Calculations on Bi on Cu's site in BiCuW2O8 (space group P-1) (in the growth that favours it most) with r2SCAN with HSE06 band edges (remark: further charges may be stable) yield a formation energy (charge +2, Fermi level at VBM) of -0.42 eV, a formation energy (charge +1, Fermi level at VBM) of 1.23 eV and a formation energy (charge 0, Fermi level at VBM) of 3.54 eV. Calculations on orthorhombic AsPO4 (space group Pnma) with r2SCAN+rVV10 yield a layer-to-layer distance in the crystal of 4.15 angstrom and a distance of closest approach between atoms of different layers of 2.99 angstrom. Calculations on aluminum on the silicon site in monoclinic CdAg2SiTe2Se2 (space group C2) with r2SCAN+rVV10 with HSE06 band edges yield an acceptor level (0/-1) above E_v of 0.10 eV and an acceptor level (0/-1) below E_c of 1.23 eV. Calculations on a (101)-oriented surface of tetragonal calcium wolframate (terminated by CaO over O, from the bulk band edges) with HSE06 yield a conduction band minimum below the vacuum level of 1.47 eV. With r2SCAN+rVV10, we obtain for a (11-1)-oriented surface of triclinic Au2Sb3Xe2F19 (space group P-1) (terminated by F over F and F, from the bulk band edges) a conduction band minimum below the vacuum level of 7.36 eV. Calculations on phosphorus on the carbon site in orthorhombic LiB13C2 (space group Imma) with HSE06 yield a donor level (+1/0) above E_v of 1.36 eV, a donor level (+1/0) below E_c of 2.03 eV, an acceptor level (0/-1) above E_v of 1.55 eV and an acceptor level (0/-1) below E_c of 1.85 eV. With r2SCAN, we obtain for a (001)-oriented surface of alpha-copper(II) diphosphate (space group C2/c) (terminated by Cu over 2 O) an outward shift δz of outer Cu atoms with respect to mid-slab of -0.81 angstrom. With r2SCAN, we obtain for a (011)-oriented surface of orthorhombic ZnSc2Y (space group Immm) (terminated by a half-occupied layer of Y over Sc) a direction-averaged surface stress (tensile positive) of 1.1 N/m. Calculations on a substitutionally disordered alloy of V0.25Cr0.75 (space group Im-3m) with r2SCAN yield an enthalpy of mixing of 34.2 meV atom⁻¹, an interaction parameter Ω of 0.182 eV per shared site, a density of 6.63 g/cm³ and a unit-cell volume increase over the Vegard value of -0.7 %. With r2SCAN, we obtain for the (011) surface of MoFe2B4 (space group Immm) (ending in half a plane of Mo over Fe) a vacuum work function of 4.29 eV. Calculations on a (10-10)-oriented surface of rhombohedral ScBi3O6 (space group R-3) (terminated by Bi over Bi, O (out of 3 O), O, 2 O (out of 3 O) and BiO, from the bulk band edges) with r2SCAN yield a conduction band minimum below the vacuum level of 2.10 eV. With r2SCAN+rVV10 with HSE06 band edges, we obtain for fluorine on the tellurium site in monoclinic ZnCd2Te3 (space group Cc) (4a site (0.14, 0.08, 0.38), most favorable growth conditions for the defect) a formation energy for E_F in the middle of the band gap of 1.57 eV. Calculations on terbium on the strontium site in monoclinic SrSi7N10 (space group Pc) with r2SCAN with HSE06 band edges yield a ZPL energy for hole capture by the 0 charge state of 4.01 eV, a Franck-Condon shift d_FC for capture of a hole by a center of charge 0 of 1.08 eV, a mean phonon energy of the q → q + 1 hole-capture transition with q = 0 of 62 meV, a classical activation energy for non-radiative capture of a hole by the defect with charge 0 of 2.00 eV, a peak photon energy emitted if hole capture by the 0 charge state is radiative of 2.94 eV and a FWHM at 300 K of the luminescence from hole capture by a centre of charge 0 of 0.67 eV. With r2SCAN with HSE06 band edges, we obtain for a lithium-site vacancy in monoclinic lithium tetrafluoroaurate (space group C2/c) (remark: further charges may be stable) an acceptor level (0/-1) above E_v of 1.67 eV and an acceptor level (0/-1) below E_c of 2.67 eV. Calculations on tetragonal CoCaB (space group P4/nmm) with r2SCAN+rVV10 yield a heat of formation of -0.30 eV/atom. Calculations on a (100)-oriented surface of tetragonal trimolybdenum phosphide (space group I-42m) (terminated by Mo over P (out of Mo2P), 2 Mo (out of Mo2P) and 2 Mo) with r2SCAN yield a direction-averaged surface stress (tensile positive) of 0.4 N/m.